Simulation summary

- gas-phase dissociative electron attachment e⁻ + V(NMe2)2 → V(NMe2) + NMe2⁻: CCSD(T)//ωB97X-D3(BJ) (remark: not checked against measurements) 0 K thermochemical threshold energy 2.99 eV
- the gas-phase ion-pair formation e⁻ + Se(NEt2)(OH) → Se(NEt2)⁺ + OH⁻ + e⁻: B2GP-PLYP-D3(BJ)//ωB97X-D3(BJ) (remark: not checked against measurements) 0 K thermochemical threshold energy 8.17 eV
- polar dissociation of an isolated TaFCl4 molecule to TaFCl3⁺ and Cl⁻ by electron impact: CCSD(T)//ωB97X-D3(BJ) (remark: not checked against measurements) 0 K thermochemical threshold energy 7.52 eV
- gas-phase dissociative electron attachment e⁻ + GaMe2(iPr-amd) → GaMe2⁻ + iPr-amd, iPr-amd: N,N'-diisopropylacetamidinato: PBE0-D3(BJ)//ωB97X-D3(BJ) (remark: not checked against measurements) 0 K thermochemical threshold energy 3.28 eV
- the gas-phase dissociative electron attachment e⁻ + Se(NH2)(NEt2) → Se(NH2) + NEt2⁻: B2GP-PLYP-D3(BJ)//ωB97X-D3(BJ) (remark: not checked against measurements) 0 K thermochemical threshold energy 1.25 eV
- gas-phase dissociative ionization e⁻ + Ti(OMe)4(AsH3) → Ti(OMe)3(AsH3) + OCH3⁺ (rearranged) + 2 e⁻: ωB97M-V//ωB97X-D3(BJ) (remark: not checked against measurements) 0 K thermochemical threshold energy 11.12 eV
- gas-phase dissociative ionization e⁻ + Co(CO)2(NO)(SMe2) → Co(CO)2(NO)⁺ + Me2S + 2 e⁻: B2GP-PLYP-D3(BJ)//ωB97X-D3(BJ) (remark: not checked against measurements) 0 K thermochemical threshold energy 8.62 eV
- gas-phase ion-pair formation e⁻ + Ti(OMe)4(AsH3) → Ti(OMe)4⁻ + AsH3⁺ + e⁻: r2SCAN-D4//ωB97X-D3(BJ) (remark: not checked against measurements) 0 K thermochemical threshold energy 9.78 eV
- the gas-phase dissociative electron attachment e⁻ + BCl2(iPr-amd) → BCl2⁻ + iPr-amd, iPr-amd: N,N'-diisopropylacetamidinato: B2GP-PLYP-D3(BJ)//ωB97X-D3(BJ) (remark: not checked against measurements) 0 K thermochemical threshold energy 4.26 eV
- gas-phase dissociative electron attachment e⁻ + IrCp(CO)(thf) → Ir(CO)(thf) + Cp⁻, thf: tetrahydrofuran: ωB97M-V//ωB97X-D3(BJ) (remark: not checked against measurements) 0 K thermochemical threshold energy 1.10 eV
- gas-phase dissociative ionization e⁻ + In(MeCp)Me → In(MeCp)⁺ + CH3 + 2 e⁻: CCSD(T)//ωB97X-D3(BJ) (remark: not checked against measurements; a structure keeps a stray imaginary mode) 0 K thermochemical threshold energy 7.78 eV
- the gas-phase ion-pair formation e⁻ + Mo(NMe2)2 → Mo(NMe2)⁻ + NMe2⁺ (rearranged) + e⁻: r2SCAN-D4//ωB97X-D3(BJ) (remark: not checked against measurements) 0 K thermochemical threshold energy 8.62 eV
- Br-atom loss on electron ionization of gaseous MnBr(CO)3 (products: Mn(CO)3⁺ + Br + 2 e⁻): CCSD(T)//ωB97X-D3(BJ) (remark: not checked against measurements; some of this molecule's thresholds have a large triples correction) 0 K thermochemical threshold energy 10.53 eV
- the gas-phase dissociative electron attachment e⁻ + Si(nBu)F3 → SiF3 + nBu⁻: CCSD(T)//ωB97X-D3(BJ) (remark: not checked against measurements) 0 K thermochemical threshold energy 4.23 eV
- the gas-phase dissociative ionization e⁻ + YCp2Br → YCpBr + Cp⁺ + 2 e⁻: B2GP-PLYP-D3(BJ)//ωB97X-D3(BJ) (remark: not checked against measurements) 0 K thermochemical threshold energy 12.87 eV
- gas-phase dissociative ionization e⁻ + SiCl3(NHtBu) → SiCl2(NHtBu) + Cl⁺ + 2 e⁻: CCSD(T)//ωB97X-D3(BJ) (remark: not checked against measurements) 0 K thermochemical threshold energy 17.67 eV
- dissociative electron capture by gaseous TeH(NiPr2) to form the TeH⁻ anion and neutral NiPr2: PBE0-D3(BJ)//ωB97X-D3(BJ) (remark: not checked against measurements) 0 K thermochemical threshold energy -0.42 eV
- the gas-phase dissociative electron attachment e⁻ + CrO2Et2 → Cr(O)Et2⁻ + O: B2GP-PLYP-D3(BJ)//ωB97X-D3(BJ) (remark: not checked against measurements; the double hybrid and the other functionals disagree) 0 K thermochemical threshold energy 5.27 eV
- gas-phase ion-pair formation e⁻ + TaCl3(OEt) → TaCl2(OEt)⁺ + Cl⁻ + e⁻: CCSD(T)//ωB97X-D3(BJ) (remark: not checked against measurements) 0 K thermochemical threshold energy 7.47 eV
- gas-phase dissociative electron attachment e⁻ + Mo(CO)5(SMe2) → Mo(CO)4(SMe2)⁻ + CO: ωB97M-V//ωB97X-D3(BJ) (remark: not checked against measurements) 0 K thermochemical threshold energy 0.35 eV
- gas-phase ion-pair formation e⁻ + V(NHMe)4 → V(NHMe)3⁻ + NHMe⁺ (rearranged) + e⁻: r2SCAN-D4//ωB97X-D3(BJ) (remark: not checked against measurements) 0 K thermochemical threshold energy 9.18 eV
- gas-phase dissociative ionization e⁻ + Sn(OH)(iPr-amd) → Sn(iPr-amd)⁺ + OH + 2 e⁻, iPr-amd: N,N'-diisopropylacetamidinato: ωB97M-V//ωB97X-D3(BJ) (remark: not checked against measurements) 0 K thermochemical threshold energy 9.42 eV
- gas-phase ion-pair formation e⁻ + TiCl3(hmds) → TiCl2(hmds)⁺ (rearranged) + Cl⁻ + e⁻, hmds: bis(trimethylsilyl)amido: PBE0-D3(BJ)//ωB97X-D3(BJ) (remark: not checked against measurements) 0 K thermochemical threshold energy 6.88 eV
- gas-phase dissociative electron attachment e⁻ + Mn(OH)(hfac) → Mn(hfac)⁻ + OH, hfac: hexafluoroacetylacetonato: r2SCAN-D4//ωB97X-D3(BJ) (remark: not checked against measurements) 0 K thermochemical threshold energy 2.09 eV
- EI fragmentation Co(CF3)(CO)4 + e⁻ → [CF3]⁺ + Co(CO)4 + 2e⁻ (gas phase): ωB97M-V//ωB97X-D3(BJ) (remark: not checked against measurements; the double hybrid and the other functionals disagree) 0 K thermochemical threshold energy 11.11 eV
- gas-phase dissociative ionization e⁻ + GaMe2(NC4H8) → GaMe(NC4H8) + CH3⁺ + 2 e⁻, ligand: pyrrolidino: CCSD(T)//ωB97X-D3(BJ) (remark: not checked against measurements) 0 K thermochemical threshold energy 13.12 eV
- gas-phase dissociative ionization e⁻ + InH(NMe2)2 → InH(NMe2) + NMe2⁺ (rearranged) + 2 e⁻: ωB97M-V//ωB97X-D3(BJ) (remark: not checked against measurements) 0 K thermochemical threshold energy 8.26 eV
- the gas-phase ion-pair formation e⁻ + YCl3(thf) → YCl2(thf)⁺ + Cl⁻ + e⁻, thf: tetrahydrofuran: r2SCAN-D4//ωB97X-D3(BJ) (remark: not checked against measurements) 0 K thermochemical threshold energy 7.31 eV
- the gas-phase dissociative ionization e⁻ + MgH(NEt2) → MgH + NEt2⁺ (rearranged) + 2 e⁻: ωB97M-V//ωB97X-D3(BJ) (remark: not checked against measurements) 0 K thermochemical threshold energy 8.18 eV
- gas-phase dissociative electron attachment e⁻ + IrCp(NH3) → IrCp⁻ + NH3: CCSD(T)//ωB97X-D3(BJ) (remark: not checked against measurements) 0 K thermochemical threshold energy 0.38 eV
- the gas-phase dissociative ionization e⁻ + HfBr(NMe2) → HfBr + NMe2⁺ (rearranged) + 2 e⁻: PBE0-D3(BJ)//ωB97X-D3(BJ) (remark: not checked against measurements; the spin-orbit correction may lower a closed shell slightly too much) 0 K thermochemical threshold energy 9.98 eV
- the gas-phase dissociative electron attachment e⁻ + SnCl3(NMe2) → SnCl2(NMe2) + Cl⁻: CCSD(T)//ωB97X-D3(BJ) (remark: not checked against measurements) 0 K thermochemical threshold energy -0.16 eV